First-principles data

[r²SCAN] ZrO₂(100) slab in P4₂/nmc, tetragonal, 5.4 Å film: specific surface energy = 1.87 J/m² [observed: ZrO2 (tetragonal, P42/nmc): mean surface energy = 0.9 J/m² (powder, nanostructure, surface enthalpy, nanocrystalline, area from XRD crystallite size, oxide melt solution calorimetry)]